Calculated properties

Compound, System, Functional, Remark, Forward activation energy Ea (from the initial state) [eV], ETS relative to the separated reactants [eV]
"SiO2(101) (α-cristobalite, 4.9 single silanols/nm²)", "reaction O-SiHCl2* + OH → O-SiCl2* + H2O (hydrogen abstraction by a radical; following O-H* + SiHCl3 → O-SiHCl2* + HCl; the grafted Si is bonded to one O of the surface), slab area 1.63 nm² per cell", r²SCAN+rVV10, not checked against measurements; a higher saddle may lie on the way; depends by tenths of an eV on whether the radical is hydrogen-bonded; depends on whether the radical takes a hydrogen bond; the saddle covers only a later part of the step, 1.14, -0.52